Task: estimate the r2SCAN+rVV10 result for ScGa2Cl5 (space group C2/c).
Answer: electron density of states mass 3.0 m_e, effective density of conduction states at 300 K 1.3e+20 per cm³, distance to the next conduction band 0.08 eV, hole mass 2.2 m_e, hole density of states mass 4.8 m_e and effective density of valence states at 300 K 2.6e+20 per cm³

Q: What does DFT (r2SCAN) give for SrAgP (space group I41md)?
A: The electron density of states mass is 3.3 m_e, the effective density of conduction states at 300 K is 1.5e+20 per cm³, the distance to the next conduction band is 0.00 eV, the hole mass is 0.52 m_e, the hole density of states mass is 1.6 m_e and the effective density of valence states at 300 K is 5.1e+19 per cm³.

Task: estimate the r2SCAN+U+rVV10 result for LiMnH4P4O14 (space group P-1).
Answer: electron density of states mass 17 m_e, effective density of conduction states at 300 K 1.8e+21 per cm³, distance to the next conduction band of its spin 1.92 eV, hole density of states mass 20 m_e, effective density of valence states at 300 K 2.2e+21 per cm³ and distance to the next valence band of its spin 0.45 eV

Task: estimate the DFT (r2SCAN) result for Rb3Ga2F9 (space group P63/mmc).
Answer: electron density of states mass 0.60 m_e, effective density of conduction states at 300 K 1.2e+19 per cm³, distance to the next conduction band 0.39 eV, hole mass 12 m_e, hole density of states mass 23 m_e and effective density of valence states at 300 K 2.8e+21 per cm³

Q: What does DFT (r2SCAN) give for La2CuInS5 (space group Cmc21)?
A: The electron density of states mass is 0.36 m_e, the effective density of conduction states at 300 K is 5.5e+18 per cm³, the distance to the next conduction band is 0.38 eV, the hole mass is 0.90 m_e, the hole density of states mass is 1.6 m_e and the effective density of valence states at 300 K is 5.1e+19 per cm³.

Q: What does DFT (r2SCAN) give for Rb3Co(CN)6 (space group P21/c)?
A: The electron density of states mass is 19 m_e, the effective density of conduction states at 300 K is 2.1e+21 per cm³, the distance to the next conduction band is 0.00 eV, the hole mass is 22 m_e, the hole density of states mass is 19 m_e and the effective density of valence states at 300 K is 2.1e+21 per cm³.

Q: What does DFT (r2SCAN) give for BiZn2SbO6 (space group R3)?
A: The electron density of states mass is 0.41 m_e, the effective density of conduction states at 300 K is 6.5e+18 per cm³, the distance to the next conduction band is 2.57 eV, the hole mass is 1.6 m_e, the hole density of states mass is 3.5 m_e and the effective density of valence states at 300 K is 1.6e+20 per cm³.

Task: estimate the r2SCAN+U+rVV10 result for RbMgCoCl5 (space group C2/c).
Answer: electron density of states mass 25 m_e, effective density of conduction states at 300 K 3.2e+21 per cm³, distance to the next conduction band of its spin 0.00 eV, hole mass 15 m_e, hole density of states mass 11 m_e and effective density of valence states at 300 K 9.5e+20 per cm³

Task: estimate the DFT (r2SCAN) result for BaPr2Sc2O7 (space group P42/mnm).
Answer: electron density of states mass 1.2 m_e, effective density of conduction states at 300 K 3.4e+19 per cm³, distance to the next conduction band 0.00 eV, hole mass 7.3 m_e, hole density of states mass 10 m_e and effective density of valence states at 300 K 7.9e+20 per cm³

Task: estimate the r2SCAN+rVV10 result for Pa2OBr8 (space group Immm).
Answer: electron density of states mass 22 m_e, effective density of conduction states at 300 K 2.6e+21 per cm³, distance to the next conduction band 0.00 eV, hole mass 3.3 m_e, hole density of states mass 5.8 m_e and effective density of valence states at 300 K 3.5e+20 per cm³

Q: What does r2SCAN+U give for Sr3PaV2O9 (space group P1)?
A: The electron density of states mass is 7.3 m_e, the effective density of conduction states at 300 K is 5e+20 per cm³, the distance to the next conduction band of its spin is 0.00 eV, the distance to the conduction bottom of the other spin is 0.73 eV, the hole mass is 2.9 m_e and the hole density of states mass is 4.9 m_e.

Task: estimate the r2SCAN+rVV10 result for Rb5AuBr4 (space group I4/mmm).
Answer: electron density of states mass 1.6 m_e, effective density of conduction states at 300 K 4.9e+19 per cm³, distance to the next conduction band 1.04 eV, hole mass 1.5 m_e, hole density of states mass 3.7 m_e and effective density of valence states at 300 K 1.8e+20 per cm³